Computed values

orthorhombic WP, +0.75% biaxial strain in the (001) plane | AM05 | density of states within about 0.2 eV of the Fermi energy 0.414 states/eV per atom
rhombohedral ordered In0.5Ga0.5As0.5Sb0.5 (R3m, rhombohedral), -2% biaxial strain in the (0001) plane | r²SCAN | density of states within about 0.2 eV of the Fermi energy 0.076 states/eV per atom
trigonal PdTeSe (P3m1, trigonal), -2% biaxial strain in the (11-20) plane | PBE+D3(BJ) | density of states within about 0.2 eV of the Fermi energy 0.472 states/eV per atom | E_strain 6.469 meV atom⁻¹ | average of the two in-plane principal stresses (tension taken as positive) -2.435 GPa
ZrTiNbN3 (P3m1), +3.6% shear strain between [11-20] and [0001] | r²SCAN | density of states within about 0.2 eV of the Fermi energy 0.386 states/eV per atom
Pt | GGA-PBEsol | density of states within about 0.2 eV of the Fermi energy 1.767 states/eV per atom | mean Fermi speed 4.371 10⁵ m/s | VRH shear modulus G 66.45 GPa | Young's modulus E in the Hill approximation 185.2 GPa | elastic stiffness coefficient c11 361.0 GPa | elastic stiffness coefficient c12 254.9 GPa [experimental value: shear modulus 61 GPa (polycrystal, 291 K, pure, cast), Young's modulus 169 GPa (polycrystal, 293 K, annealed at 700 C, dynamic), C11 346.7 GPa (cubic, single crystal), C12 251 GPa (fcc)]
B2 AlRu, -1.2% uniaxial strain along [001] | DFT-LDA | density of states within about 0.2 eV of the Fermi energy 0.795 states/eV per atom | mean Fermi speed 5.542 10⁵ m/s
NbMoCo6 (P-6m2) | GGA-PBE (remark: doubtful: the average over energy may be far from the value at the Fermi level itself, and can even change the other way) | density of states within about 0.2 eV of the Fermi energy 0.816 states/eV per atom
orthorhombic ordered Hf1.5Zr0.5N (Amm2, orthorhombic), -1.2% uniaxial strain along [001] | GGA-PBEsol | density of states within about 0.2 eV of the Fermi energy 0.436 states/eV per atom | E_strain 2.326 meV atom⁻¹ | uniaxial stress (tension positive) -4.054 GPa